Calculated properties

Experimentally, WRe (tetragonal, P42/mnm) has a superconducting temperature of 5.2 K.
Task: estimate the isotropic Eliashberg theory in r²SCAN result for WRe (P4₂/mmc, #131).
Answer: superconducting temperature by isotropic Eliashberg theory in r2SCAN 15.4 K

Q: What does isotropic Eliashberg theory in r²SCAN give for YScAl6 (P4/mmm)?
A: The superconducting temperature by isotropic Eliashberg theory in r2SCAN is 0.0 K.

Task: estimate the isotropic Eliashberg theory in r²SCAN result for Pd₅BH₄ (R3̄m, #166).
Answer: superconducting temperature by isotropic Eliashberg theory in r2SCAN 1.2 K

Q: What does isotropic Eliashberg theory in r²SCAN give for HoYRu2B4 (Pmn21)?
A: The superconducting temperature by isotropic Eliashberg theory in r2SCAN is 21.8 K.